| Formula | Symmetry | Case | Method | Remark | Result |
|---|---|---|---|---|---|
| Cs₂MgBr₄ | I4/mmm, no. 139 | - | GGA-PBEsol | - | volume 36 Å³ per atom |
| Ti₂MoAl (110) surface | P4/mmm, no. 123 | 6.8 Å thin film | r²SCAN | - | mean distance to the nearest neighbour 2.680 Å; distance between the film's outermost nuclei 4.687 Å; shortest distance between two atoms 2.621 Å |
| A15 V₃Pd | Pm3̄n, no. 223 | Li_V center, 1/24 substitution | r²SCAN | - | lattice constant a 4.777 Å; mean distance from the doped site to its 14 nearest neighbours 2.781 Å; change in volume per atom -0.228 % |
| Rh₅SiGe₂ | Pmc2₁, no. 26 | - | SCAN | - | density of states within about 0.4 eV of the Fermi level 0.487 states/eV per atom |
| wurtzite BP (101̄0) surface | P6₃mc, no. 186 | 8.3 Å thin film | HSE06@PBE | - | electron affinity 4.1 eV |
| BaPb2Zr3O9 | C2 | - | TASK | doubtful | hole mass (harmonic mean over directions) 1.713 m_e |
| LaAlSiO₅ | C2/c, no. 15 | - | HSE | - | volume 11 Å³ per atom |
| Rb₄Na₂BiAs | C2/m, no. 12 | - | GGA-PBEsol | - | mean distance from Bi to its 3 nearest neighbours 3.311 Å; mean distance from As to its 3 nearest neighbours 3.146 Å |